We ran DFT-r2SCAN on a Ga atom (bonded to 5 O; to 4 O without the defect; 3.00 Å from the defect) at interstitial H (charge -1; as a hydroxyl; nearest metals Ga at 2.3 Å, Zn at 2.6 Å, In at 2.8 Å, In at 2.8 Å and Zn at 2.9 Å) in low-density amorphous InGaZnO4 (5.53 g/cm³) (remark: not checked against measurements; a learned potential made the glass; it may ionize in a larger cell; metals trap two of the electrons, and in HSE06 such forms are almost never as stable as charge +1; includes a lasting rearrangement of the glass; without the cell's charged background, about 0.2 eV higher per unit of positive charge; with the core hole its sign may differ) and found that its Ga 1s binding energy shift in the initial-state approximation, relative to the Ga mean in the pristine film is -0.56 eV and its initial-state Ga 1s core-level binding energy shift relative to the same atom in the defect-free structure is -0.11 eV.